{"formula": "cubic diamond (carbon)", "case": "Se_C, charge +1, spin 1/2, about Cs symmetry, nucleus: C with 4 C at 1.52 to 1.57 Å, 2.45 Å from the atom with the most spin, mean of 2 alike", "xc": "HSE06", "smallest-magnitude principal value of the ¹³C hyperfine tensor [MHz]": 46.0, "middle principal component of the carbon-13 HFC tensor (ordered by magnitude) [MHz]": 46.3, "largest-magnitude principal value of the ¹³C hyperfine tensor [MHz]": 48.6, "core contribution to A_iso(¹³C) [MHz]": 1.91}